Computed values

DFT-PBE gives vacancy-ordered double perovskite Cs2SnCl6 (Fm-3m) a formation energy from the elements of -1.56 eV/atom.
DFT-PBE predicts that AlC3V4 MAX phase (P6_3/mmc, no. 194) (+4.5% (0001) biaxial strain, out-of-plane dimension fixed) has an avg. NN distance rNN of 2.182 angstrom, a minimum first-shell coordination distance d_min of C of 2.045 angstrom and a distance from carbon to the furthest atom in its first coordination sphere of 2.152 angstrom.
PBE+U predicts that Ba2CuMnF9 (P21) has a lattice parameter along the a axis of 5.655 angstrom, a b of 7.716 angstrom, a lattice constant c of 9.288 angstrom and a β (conventional cell) of 91.90 deg.
DFT-PBEsol predicts that 4H-CSi (P6_3mc, no. 186) (at 6 GPa) has a lattice parameter along the a axis of 3.052 angstrom, a lattice constant c of 9.989 angstrom, a mass density of 3.306 g/cm³, an avg. NN distance rNN of 1.869 angstrom, a minimum first-shell coordination distance d_min of C of 1.867 angstrom and a distance from carbon to the furthest atom in its first coordination sphere of 1.878 angstrom. As measured, CSi (4-layer polytype, P63mc) at ambient pressure has a density of 3.2 g/cm³ (ceramic, sintered, mixed 4H/6H, powder with 1.69 wt% O). As measured, CSi (4H, P63mc) at ambient pressure has a = 3.073, c = 10.115 Å.